First-principles data

crystal & symmetry & theory & R(450 nm) [%] & R(550 nm) [%] & R(633 nm) [%] & R(650 nm) [%] \\
\hline
As3P & Pmm2, orthorhombic & DFT (r2SCAN) & 59 & 57 & 56 & 56 \\
barium copper phosphide (BaCu6P2) & P4/mmm, tetragonal & DFT (r2SCAN) & 37 & 45 & 46 & 45 \\
Pd-In-Sn compound PdInSn & Fmmm, orthorhombic & DFT (r2SCAN) & 65 & 67 & 65 & 65 \\
Mg-Ga-Sn compound Mg12Ga6Sn & R-3, rhombohedral & DFT (r2SCAN) & 84 & 83 & 83 & 83 \\
TiV3Ga2C2 & P3m1 & DFT (r2SCAN) & 50 & 50 & 48 & 49 \\
calcium silver aluminum germanide (Ca2Ag3AlGe4) & P-4m2, tetragonal & DFT (r2SCAN) & 48 & 42 & 48 & 50 \\
Hf-Zr-Rh compound HfZrRh & Cmcm, orthorhombic & DFT (r2SCAN) & 53 & 59 & 56 & 56 \\
V5SiC2 & I4/mcm, tetragonal & DFT (r2SCAN) & 48 & 54 & 58 & 57 \\
copper gold silicide (CuAuSi) & F-43m, cubic & DFT (r2SCAN) & 29 & 88 & 93 & 94 \\
Hf5Rh2In4 & Pbam & DFT (r2SCAN) & 52 & 55 & 57 & 56 \\
Ba-Pd-Zn compound Ba2Pd3Zn5 & Ibam, orthorhombic & DFT (r2SCAN) & 56 & 65 & 67 & 67 \\
nickel tin phosphide (Ni2SnP) & Pnma, orthorhombic & DFT (r2SCAN) & 50 & 56 & 60 & 61 \\
bismuth scandium oxide (Bi2ScO6) & P321, trigonal & DFT (r2SCAN) & 21 & 20 & 20 & 20 \\
Ca-La-Rh compound Ca2LaRh9 & R-3m, rhombohedral & DFT (r2SCAN) & 63 & 67 & 68 & 68 \\
molybdenum rhodium boride (Mo3RhB3) & Cmcm, orthorhombic & DFT (r2SCAN) & 55 & 59 & 63 & 64 \\
Cu2GeSiAs4 & I-4, tetragonal & DFT (r2SCAN) & 31 & 25 & 24 & 24 \\